According to r2SCAN+U, RbMnCr<sub>2</sub>O<sub>8</sub> in P-1 has an average QTAIM charge of Rb of 0.92 e, an average QTAIM charge of Mn of 1.95 e, an average QTAIM charge of Cr of 2.21 e and an average QTAIM charge of O of -0.91 e. According to r2SCAN, Y<sub>3</sub>InN in P6<sub>3</sub>/mmc has an E<sub>form</sub> of -1.10 eV per atom.